Calculated properties

Compound, System, Method, Remark, Result
surface reaction CH2CHCH2* → CH2CCH2* + H* on the Si-terminated MnP-type RhSi(011) surface (axes b < a < c), -, harmonic transition-state theory on RPBE//rev-vdW-DF2, -, "log10 of the forward rate constant in s⁻¹ at 200 °C -1.3; log10 of the forward rate constant in s⁻¹ at 300 °C 1.1; log10 of the forward rate constant in s⁻¹ at 400 °C 2.8; log10(k_rev/s⁻¹) at 300 °C, per site at unit coverages 6.5"
reaction Ru(Me-amd)2(CO)2* → Ru(Me-amd)2(CO)* + CO* on Ru(0001) precovered with 5.0 H per nm², "1.59 nm² cell, Me-amd: N,N'-dimethylacetamidinate", harmonic transition-state theory on r2SCAN+rVV10//rev-vdW-DF2, "the same calculation in rev-vdW-DF2 missed its lab check on clean surfaces' barriers; the search may have missed a lower arrangement of the layer; may be too fast, as any rise to the separated fragments isn't counted", "log10 of the forward rate constant in s⁻¹ at 200 °C 4.9; log10 of the forward rate constant in s⁻¹ at 300 °C 6.2; log10 of the forward rate constant in s⁻¹ at 400 °C 7.1; base-10 logarithm of the reaction probability per incident gas molecule at 300 °C, if not blocked by the layer 0.0"
amorphous oxide of In and Ga in the atomic ratio 3:1, "O atom (bonded to 2 In and 1 Ga; to 3 In and 1 Ga without the defect; 2.05 Å from the defect) at an O vacancy (charge 0; the missing O was bonded to 4 In; nearest metals In at 1.9 Å, In at 2.1 Å, In at 2.3 Å, In at 3.0 Å and Ga at 3.2 Å)", HSE06 on r2SCAN geometries, such values missed their lab check; a learned potential made the glass; it may ionize in a larger cell, ¹⁷O quadrupolar coupling constant C_Q 3.53 MHz
elementary step cyclo[C(CHCH)CHCHCHCHCH]* + O* -> cyclo[C(CHCH)CCHCHCHCH]* + OH* on the Mo(321) surface, -, harmonic transition-state theory on r2SCAN+rVV10//rev-vdW-DF2, "the same calculation in rev-vdW-DF2 missed its lab check on barriers; the barrier may be too low, as DFT didn't follow the whole path; a lower minimum lies just before the saddle", "log10 of the forward rate coefficient in s⁻¹ per surface site at 200 °C, for unit coverages of the reactants -1.3; log10 of the forward rate coefficient in s⁻¹ per surface site at 300 °C, for unit coverages of the reactants 1.2; log10 of the forward rate coefficient in s⁻¹ per surface site at 400 °C, for unit coverages of the reactants 2.9"
reconstructed clean β-Ga2O3(010) surface after adsorption of 20.4 H/nm², "reaction H(g) → H(surface), 1.37 nm² slab cell", r2SCAN+rVV10, "not checked against measurements; a rebuilt layer, which a real surface needn't reach", mean reaction energy between zero coverage and this coverage -2.58 eV
zero-bias junction of FE Hf0.5Zr0.5O2(001) (Pca2_1) with Ti-terminated TiN(111) on both sides, "8 cation planes thick, ordered alloy, rock-salt TiN strained to fit the film, abrupt single-domain model, polarization counted from cubic fluorite, polarized from bottom to top, with one O vacancy between cation planes 3 and 4 from the bottom, on a site that is fourfold in the bulk, one per 79 Å², neutral cell", PBEsol on r2SCAN+rVV10 geometries, not checked against measurements; the film became distorted at an interface, uncorrected E_vac relative to O2 at 0 K 6.09 eV
"Si(100)-(2×1), with one NH2 and one H on each dimer, and every NH2 on the same side of the row", "band of the antisymmetric N-H stretch of weakly hydrogen-bonded NH2 bonded to Si (one mode per cell) at the reacting site after the step N-H* + SiMe3(NMe2) → N-SiMe3* + HNMe2, 1.2 nm² cell", rev-vdW-DF2, not checked against measurements; the product may have lower forms, IR intensity per cell with the field normal to the surface 5.1 km/mol
[Hf(C2H3O2)(OH)4(H2O)]- in aqueous media, "octahedral, singlet, ligand bound by 1 carboxyl O; ligand, in any protonation state: acetate", ωB97M-V/SMD//B3LYP-D4 with no outer waters, -, WBI(Hf–O_carboxyl) 0.41; smallest WBI between Hf and coordinated OH⁻ 0.71; greatest Wiberg bond index from Hf to a hydroxido ligand 0.80; Hf–OH2 Wiberg bond index 0.28